Computed values

DFT-r2SCAN gives Te substituting for Br (next to 2 Na and 4 Tl) in NaTl3Br4 (Cmmm) (12.5% Te) (remark: doubtful: the moment doesn't fit the electron count, so bands are partly filled on this k-mesh) a net spin magnetic moment per cell of 0.592 μB and a largest local spin magnetic moment μ_spin of 0.253 μB. vdW-DF2 gives an arsenic dopant on a selenium site in AgIn5S4Se4 (P-42m) (1 out of 8) (remark: doubtful: the k-mesh, or the interpolation on it, may be too coarse) a net spin magnetic moment per cell of 0.286 μB and a largest local spin magnetic moment μ_spin of 0.069 μB. N12-SX gives a neutral manganese-site vacancy in a sheet of MnS4Sn (36-atom host supercell) a net spin magnetic moment per cell of 11 μB and a largest local spin magnetic moment μ_spin of 2.958 μB. DFT (LDA) predicts that a neutral potassium interstitial in Br6KNaTe (P312) (27-atom host supercell) (remark: doubtful) has a net spin magnetic moment per cell of 0.266 μB and a largest local spin magnetic moment μ_spin of 0.041 μB.